First-principles data

CCSD(T)//ωB97X-D3(BJ) predicts that gaseous CaI2 (name: calcium diiodide) (remark: not checked against measurements) has an ionisation energy (vertical) of 9.33 eV, an adiabatic ionization potential with rearrangement of the cation of 8.63 eV and an adiabatic electron affinity (AEA) of 1.28 eV. ωB97M-V//ωB97X-D3(BJ) predicts that gaseous BeBr2 (name: beryllium dibromide) (remark: not checked against measurements) has an ionisation energy (vertical) of 11.10 eV, an adiabatic ionization potential of 11.05 eV, an adiabatic electron affinity (AEA) of 0.35 eV and an anion vertical detachment energy of 1.38 eV. r²SCAN-D4//ωB97X-D3(BJ) gives gaseous BMe2(OEt) (name: ethoxydimethylborane) (remark: not checked against measurements) an ionisation energy (vertical) of 9.78 eV and an adiabatic ionization potential of 9.10 eV. r²SCAN-D4//ωB97X-D3(BJ) predicts that gaseous Ir(C2H4)(CO) (name: carbonyl(ethylene)iridium) (remark: not checked against measurements) has an ionisation energy (vertical) of 8.03 eV, an adiabatic ionization potential of 7.68 eV, an electron affinity (vertical) of 1.14 eV, an adiabatic electron affinity (AEA) of 1.77 eV and an anion vertical detachment energy of 1.97 eV. r²SCAN-D4//ωB97X-D3(BJ) gives gaseous NbCl5(CO) (name: carbonylpentachloroniobium) (remark: not checked against measurements) an ionisation energy (vertical) of 10.17 eV, an adiabatic ionization potential of 9.83 eV, an electron affinity (vertical) of 2.53 eV, an adiabatic electron affinity (AEA) of 3.17 eV and an anion vertical detachment energy of 3.37 eV. PBE0-D3(BJ)//ωB97X-D3(BJ) gives gaseous Mo(CO)5(N2) (name: pentacarbonyl(dinitrogen)molybdenum) an ionisation energy (vertical) of 8.45 eV. r²SCAN-D4//ωB97X-D3(BJ) gives gaseous ZnHI (name: hydridoiodozinc) (remark: not checked against measurements) an ionisation energy (vertical) of 9.75 eV, an adiabatic ionization potential of 9.62 eV and an adiabatic electron affinity (AEA) of 0.61 eV. PBE0-D3(BJ)//ωB97X-D3(BJ) predicts that gaseous (SiCl3)2O (name: hexachlorodisiloxane) has an ionisation energy (vertical) of 11.06 eV and an adiabatic ionization potential of 10.66 eV. CCSD(T)//ωB97X-D3(BJ) predicts that gaseous GeH2(SiH3) (name: dihydrido(silyl)germanium) (remark: not checked against measurements) has an ionisation energy (vertical) of 8.20 eV, an adiabatic ionization potential of 7.51 eV, an electron affinity (vertical) of 1.26 eV, an adiabatic electron affinity (AEA) of 1.98 eV and an anion vertical detachment energy of 2.66 eV. r²SCAN-D4//ωB97X-D3(BJ) gives gaseous AlCl(NEt2) (name: chloro(diethylamido)aluminium) (remark: not checked against measurements) an ionisation energy (vertical) of 7.83 eV, an adiabatic ionization potential of 6.51 eV, an electron affinity (vertical) of 0.94 eV, an adiabatic electron affinity (AEA) of 1.56 eV and an anion vertical detachment energy of 2.00 eV. r²SCAN-D4//ωB97X-D3(BJ) gives gaseous AlHBr2 (name: dibromohydridoaluminium) (remark: this method's mean absolute error is over its lab check's limit) an ionisation energy (vertical) of 10.44 eV. r²SCAN-D4//ωB97X-D3(BJ) predicts that gaseous Co(MeCp)(CO) (name: carbonyl(methylcyclopentadienyl)cobalt) has an ionisation energy (vertical) of 7.42 eV. r²SCAN-D4//ωB97X-D3(BJ) predicts that gaseous Ga(SH) (name: (sulfanyl)gallium) (remark: not checked against measurements) has an ionisation energy (vertical) of 8.85 eV, an adiabatic ionization potential of 8.84 eV, an electron affinity (vertical) of 0.34 eV, an adiabatic electron affinity (AEA) of 0.42 eV and an anion vertical detachment energy of 0.47 eV. B2GP-PLYP-D3(BJ)//ωB97X-D3(BJ) predicts that gaseous Ta(NEt)Cl3 (name: trichloro(ethylimido)tantalum) (remark: not checked against measurements) has an ionisation energy (vertical) of 9.97 eV, an adiabatic ionization potential of 9.39 eV, an electron affinity (vertical) of 0.55 eV, an adiabatic electron affinity (AEA) of 0.98 eV and an anion vertical detachment energy of 1.54 eV. r²SCAN-D4//ωB97X-D3(BJ) predicts that gaseous AcOH (name: acetic acid) (remark: this method's mean absolute error is over its lab check's limit) has an ionisation energy (vertical) of 10.53 eV. PBE0-D3(BJ)//ωB97X-D3(BJ) predicts that gaseous CrH (name: chromium monohydride) (remark: not checked against measurements) has an ionisation energy (vertical) of 7.77 eV, an adiabatic ionization potential of 7.75 eV and an electron affinity (vertical) of 0.35 eV. B2GP-PLYP-D3(BJ)//ωB97X-D3(BJ) predicts that gaseous SeO (name: selenium monoxide) (remark: not checked against measurements) has an ionisation energy (vertical) of 9.86 eV, an adiabatic ionization potential of 9.88 eV, an electron affinity (vertical) of 1.16 eV and an anion vertical detachment energy of 1.37 eV. PBE0-D3(BJ)//ωB97X-D3(BJ) gives gaseous AlBr3(NHMe2) (name: tribromo(dimethylamine)aluminium) (remark: not checked against measurements) an ionisation energy (vertical) of 9.48 eV, an adiabatic ionization potential of 9.14 eV, an adiabatic electron affinity (AEA) of 0.19 eV and an anion vertical detachment energy of 1.87 eV. PBE0-D3(BJ)//ωB97X-D3(BJ) gives gaseous RuO2Cl2 (name: dichlorodioxoruthenium) (remark: not checked against measurements; the double hybrid and the other functionals disagree) an ionisation energy (vertical) of 10.31 eV. PBE0-D3(BJ)//ωB97X-D3(BJ) gives gaseous BH3(NH3) (name: amminetrihydridoboron) (remark: not checked against measurements) an ionisation energy (vertical) of 10.48 eV and an adiabatic ionization potential of 8.98 eV. CCSD(T)//ωB97X-D3(BJ) gives gaseous SeCl4 (name: selenium tetrachloride) (remark: not checked against measurements) an ionisation energy (vertical) of 10.36 eV, an ionization energy (adiabatic, cation in loosely held pieces) of 9.67 eV, an electron affinity (vertical) of 1.93 eV and an anion vertical detachment energy of 4.61 eV. ωB97M-V//ωB97X-D3(BJ) gives gaseous VMe2 (name: dimethylvanadium) (remark: not checked against measurements) an ionisation energy (vertical) of 7.47 eV, an adiabatic ionization potential with rearrangement of the cation of 6.46 eV, an electron affinity (vertical) of 0.38 eV, an adiabatic electron affinity (AEA) of 0.57 eV and an anion vertical detachment energy of 0.64 eV. ωB97M-V//ωB97X-D3(BJ) gives gaseous CoCl2(AsH3) (name: (arsine)dichlorocobalt) (remark: not checked against measurements) an ionisation energy (vertical) of 9.59 eV, an electron affinity (vertical) of 1.92 eV, an adiabatic electron affinity (AEA) of 2.10 eV and an anion vertical detachment energy of 2.32 eV. r²SCAN-D4//ωB97X-D3(BJ) gives gaseous MoCl3 (name: molybdenum trichloride) (remark: not checked against measurements) an ionisation energy (vertical) of 8.90 eV, an adiabatic ionization potential of 8.77 eV, an electron affinity (vertical) of 1.64 eV, an adiabatic electron affinity (AEA) of 2.31 eV and an anion vertical detachment energy of 2.93 eV.